DFT results

orthorhombic ruthenium diboride by rev-vdW-DF2 (remark: not checked against measurements; has imaginary modes) => harmonic free energy of formation at 200 °C -0.293 eV/atom, harmonic free energy of formation at 300 °C -0.294 eV/atom, harmonic free energy of formation at 400 °C -0.296 eV/atom
the gas-phase dissociative ionization e⁻ + ZrCl3(OSiMe3) → ZrCl2(OSiMe3)⁺ (rearranged) + Cl + 2 e⁻ by r²SCAN-D4//ωB97X-D3(BJ) (remark: not checked against measurements) => thermochemical threshold energy at 0 K 11.66 eV
thermal atomic layer deposition of ruthenium on Ru(0001) from (ethylbenzene)(1,3-cyclohexadiene)ruthenium and then O2, doses: 10 Pa for 2 s then 100 Pa for 10 s, with 5 s purges, PhEt: ethylbenzene, chd: 1,3-cyclohexadiene by a mean-field microkinetic model on rev-vdW-DF2 (worse than guessing on published processes) (remark: this model missed its lab check; the model has no sink for the precursor's carbon, so any that stays limits growth; no sign that the precursor is stable; rests on which adsorbates are assumed to crowd each other; the precursor may go on decomposing, so the real window may end far lower; the film may be impure) => highest temperature of the ALD window (scanned from 50 to 400 °C) 400 °C
LiF(100), reaction Li(CO)2* + F* → Li vacancy + LiF(CO)2(g) at a top Li atom (originally bonded to 5 F), 1.18 nm² cell by r²SCAN+rVV10 (remark: not checked against measurements; a state may be metastable) => desorption energy of the etch product 2.01 eV
bare W(110), tetrakis(dimethylamido)hafnium adsorbed on a full inhibitor layer of ethanethiol (bound by EtSH → C2H5S* + ½ H2; 6.1 per nm²), less one molecule per cell,, 1.48 nm² cell by r²SCAN+rVV10 (remark: not checked against measurements) => molecular adsorption energy (negative if bound) -0.69 eV
the reaction SiI2* → SiI* + I* on Si-terminated TiSi(210) (axes b < c < a) by optB88-vdW//rev-vdW-DF2 (remark: not checked against measurements; a bond is so stretched that an adsorbate may be little more than its pieces) => reaction energy (each species adsorbed separately) 0.12 eV
gas-phase dissociation nBu → 1-C4H8 + H, parent molecule: butyl radical by B2GP-PLYP-D3(BJ)//ωB97X-D3(BJ) (remark: not checked against measurements) => bond dissociation energy at 0 K 1.38 eV
single Ru adatom on the Cu_0.75Si_0.25 top layer of Cu(100) by transition-state theory on PBEsol with r²SCAN+rVV10's prefactor (remark: not checked against measurements; the adatom is metastable, as it's lower once it enters or rearranges the surface; functionals disagree on its spin; the added element's arrangement is assumed; the prefactor is assumed, and may be tenfold off; only a scale, as the barrier is under 3 kT) => rate per path of exchange with a surface atom (250 °C) 2.7e+11 s⁻¹, rate per path of exchange with a surface atom (400 °C) 5e+11 s⁻¹